Calculated properties

GGA-PBE gives Cd2Zn2S3Se (space group P3m1) a B<sub>0</sub> of 57 GPa.

GGA-PBEsol predicts that GaIn<sub>2</sub>PAs<sub>2</sub> (space group Cm) has a B<sub>0</sub> of 63 GPa.

Experiment gives SiC (phase not stated) a bulk modulus of 230.2 GPa (Birch-Murnaghan fit to 68.4 GPa with K0' = 4, diamond anvil cell compression). GGA-PBEsol predicts that SiC (carborundum) (space group R-3m) has a B<sub>0</sub> of 199 GPa.

PET-OMat-S (machine-learned potential) gives Pb<sub>3</sub>Ru<sub>4</sub>Si (space group R3) a B<sub>0</sub> of 113 GPa.

GGA-PBEsol predicts that GaInAs<sub>2</sub> (space group P3m1) has a B<sub>0</sub> of 60 GPa.

SevenNet-0 (machine-learned potential) gives Sc4InN5 (space group Immm) a B<sub>0</sub> of 189 GPa.

LDA predicts that Hg<sub>2</sub>Cd<sub>2</sub>S<sub>3</sub>Se (space group P3m1) has a B<sub>0</sub> of 67 GPa.

MACE-MPA-0 (machine-learned potential) predicts that In2GaAlSb4 (space group R3m, no. 160) has a B<sub>0</sub> of 44 GPa.